Simulation summary

amorphous SiO2 with 4.1 OH/nm², MoCl5 adsorbed on a full inhibitor layer of butylphosphonic acid (bound by BuPO3H2 + OH* → PC4H10O3* + H2O; 3.4 per nm²), less one molecule per cell,, supercell area of 1.45 nm²
functional: rev-vdW-DF2//r2SCAN+rVV10
remark: not checked against measurements; one patch of a glass that a learned potential made; the slab has a lower form
adsorption energy for molecular (undissociated) adsorption, negative if favourable: -1.53 eV

hydroxylated α-Al2O3(0001) surface with 15.3 bridging OH groups per nm², surface Al atom (bonded to 5 O; 1.4 Å below the adsorbate-free surface's top heavy atom) beside the adsorbed product of the step OH* + EtSH → SEt* + H2O, surface coverage 0.73 nm⁻²
functional: PBEsol ΔSCF on r2SCAN+rVV10 geometries
remark: its lab check passed, but had no case like this; the product may have lower forms
Al 2p3/2 relative binding energy (substrate line set to zero): 0.42 eV

bare W(110), (cyclopentadienyl)tris(dimethylamido)hafnium adsorbed on a full inhibitor layer of 2,2,6,6-tetramethyl-3,5-heptanedione (enol) (bound by Hthd → C11H19O2* + ½ H2; 1.3 per nm²), 1.48 nm² cell, gas at 10 Pa
functional: transition-state theory on optB88-vdW//r2SCAN+rVV10
remark: not checked against measurements; with estimated vibrations
log10(equilibrium coverage) of the molecularly adsorbed species at 250 °C, as a fraction of sites and with reactions neglected: -7.2

amorphous InGaZnO4 of low density (5.53 g/cm³), O atom (neighbours Zn at 1.86 Å (which has 3 O), In at 2.03 Å (4 O), In at 2.19 Å (6 O); 2.82 Å from the defect) at an O vacancy (charge +2; the missing O was bonded to 2 In and 1 Ga; nearest metals In at 2.4 Å, In at 2.5 Å, Ga at 2.9 Å, Ga at 3.0 Å and Zn at 3.1 Å)
functional: LAK with a full core hole on r2SCAN geometries
remark: such values missed their lab check; a learned potential made the glass
E_onset(with defect) − E_onset(without defect) for the same atom's O K-edge absorption: -1.27 eV
O K-edge absorption centroid shift relative to the same atom without the defect: -0.02 eV